DFT results

Compound & Case & Theory & Remark & Cluster binding energy per atom with respect to atoms in vacuum (> 0 if bound) [eV] \\
\hline
Nb cluster (n = 2) deposited on α-cristobalite SiO$_2$(101) with 4.9 Q³ (single) silanols per nm² & lowest form found, unreacted with the surface & rev-vdW-DF2 & the same calculation in r2SCAN+rVV10 missed its lab check; rests on an intact structure that is metastable against reacting with the surface; the program warned about an electronic state & 3.24 \\